Calculated properties

Ru(0001)-(2×2) with 0.25 ML of O in hcp sites, surface Ru atom (bonded to 9 Ru, and to N of the adsorbate; 1.1 Å below the adsorbate-free surface's top heavy atom; one of 2 alike) beside intact adsorbed Sn(NMe2)4, surface coverage 0.99 nm⁻² by r2SCAN+rVV10 (remark: at best metastable, as a reacted form is lower; a bond of the surface opens) → shortest Ru-Ru bond distance 2.63 Å, longest Ru–Ru bond 2.76 Å, length of the Ru-N bond to the adsorbed species 2.23 Å